First-principles data

## La₄SiSe₂S in P2/m, No. 10
r2SCAN+rVV10 results
La 5d partial density of states at the Fermi level per eV per La atom: 0.60
La 4f partial density of states at the Fermi level per eV per La atom: 0.10
Si 3p partial density of states at the Fermi level per eV per Si atom: 0.14
Se 4p partial density of states at the Fermi level per eV per Se atom: 0.066
S 3p partial density of states at the Fermi level per eV per S atom: 0.040

## AlPdNiLa in P6₃mc, No. 186
r2SCAN results
La 5d partial density of states at the Fermi level per eV per La atom: 0.69
La 4f partial density of states at the Fermi level per eV per La atom: 0.096
Ni 3d partial density of states at the Fermi level per eV per Ni atom: 0.42
Pd 4d partial density of states at the Fermi level per eV per Pd atom: 0.16
Al 3p partial density of states at the Fermi level per eV per Al atom: 0.62